Formula  Space group  Functional  Result
L10 NiCu  -  DFT (PBEsol)  resistivity times mean free path, ρλ (along c) 8.542 10⁻¹⁶ Ω m²
A15 V3Ir  Pm-3n  BLYP  density of states within about 0.2 eV of the Fermi level 0.675 states/eV per atom